First-principles data

C14H42CdN4O16 (C2)
functional: r2SCAN+rVV10
electric field gradient V<sub>zz</sub> at Cd: -7.11 ×10²¹ V/m²
asymmetry parameter of the electric field gradient at Cd: 0.47